DFT results

## Li on Ti's site in amorphous Ti42C17N41, mean over sites
RPBE on r²SCAN geometries results
remark: not checked against measurements; a learned potential made the glass
substitutional defect formation energy (bulk Li and bulk Ti reservoirs): 1.88 eV

## O_i in an Pt(111)/a-SiO2/Pt(111) stack, 1.0 Å from the electrode's outer plane at interface 2, 9.9×10¹³ per cm²
HSE06 hybrid DFT results
remark: one site in one model; run without spin
Bader electron transfer from the defect to the electrode: -0.74
qB(O), the net Bader charge: -0.76 e

## In-doped Si3Ge (P-4m2, 1.56% of Ge sites substituted, 1.9×10²⁰ cm⁻³), ordered alloy, periodic array of neutral dopants, at the undoped r2SCAN lattice, no spin-orbit coupling
TASK on r²SCAN geometries results
remark: the same calculation in HSE06 missed its lab check
optical effective mass m*_opt (undoped host, rigid bands, same hole concentration): 0.286 m0
ħω_p (unscreened, undoped host in the RBA, equal hole density): 0.952 eV

## aluminum nitride, Y–vacancy defect pair (YAl–VAl), net spin 3 μB at charge 0 and 2 μB at charge -1
DD-r²SCAN results
remark: the spin is unsure; such values missed their lab check
vertical emission energy for radiative capture of an electron by the defect in charge state 0: 3.78 eV
E_opt (vertical), electron photoionization to the conduction band from charge -1: 5.02 eV
Eem for hole capture at q = -1 (vertical, if radiative): 1.63 eV
vertical photoionization energy for hole emission from charge state 0: 2.87 eV

## F on O's site in amorphous In-Ga-Zn oxide (In:Ga:Zn = 10:1:1), at an O site originally bonded to Ga at 1.84 Å, In at 2.04 Å, In at 2.14 Å, Fermi level at the conduction band minimum, against ½F2 and ½O2
HSE06 hybrid DFT results
remark: a learned potential made the glass; not checked against measurements; one site in one model
formation energy of the defect in the +1 charge state: -0.99 eV

## gas-phase electron–CoOF2 collision process yielding the CoF2⁺ fragment ion, a neutral O atom and 2 free electrons
ωB97M-V//ωB97X-D3(BJ) results
remark: not checked against measurements; unsure, as CCSD(T) disagrees
minimum energy thermochemically required for the reaction at 0 K: 12.66 eV

## β-Si3N4(0001) surface terminated with 6.0 NH2 and 6.0 NH per nm², band of the antisymmetric Mo-F stretch of F bonded to Mo (2 modes per cell) at the reacting site after the step N-MoF5* + N2H4 → N-MoF4(NHNH2)* + HF (earlier: MoF6 binds at N-H and loses F as HF; one surface proton had also moved), 1.5 nm² cell
r²SCAN+rVV10 results
remark: such values missed their lab check in r2SCAN+rVV10; the product may have lower forms; less sure, as it couples to atoms that were held
harmonic wave number of the lowest-energy mode in the band: 483 cm-1
ω_harm (highest mode of the band): 512 cm-1
ν̃_harm (E ⊥ surface): 512 cm-1
harmonic wavenumber for an electric field parallel to the surface: 492 cm-1

## Ti ad-cluster of 3 atoms on Mo(110), lowest form found, unreacted with the surface
DFT (PBEsol) results
remark: the same calculation in r2SCAN+rVV10 missed its lab check
Eb/n relative to isolated adatoms (positive = attractive): 0.32 eV
binding energy of one atom to the rest of the adsorbed cluster, relative to an isolated adatom (positive if bound): 0.57 eV
E_form per atom (vs. bulk metal): -0.14 eV
mean adsorption energy per atom relative to free atoms (positive = exothermic): 5.97 eV